{"formula": "In4Al2Se3S3", "sg": "Cm, #8", "xc": "PBE+D3(BJ)", "hole effective mass (harmonic mean over directions) [m₀]": 1.000}